DFT-PBEsol run on orthorhombic WMoSiN [Pmm2], ε_[010] = +2%, uniaxial finished: DOS near E_F (about ±0.2 eV) = 0.394 states/eV per atom, Fermi velocity averaged over the Fermi surface = 3.867 10⁵ m/s, strain energy per atom = 3.594 meV per atom, σ (uniaxial, tension positive) = 5.266 GPa
WC run on orthorhombic ordered Hf0.5Ti0.5Si2 [F222] finished: DOS near E_F (about ±0.2 eV) = 0.347 states/eV per atom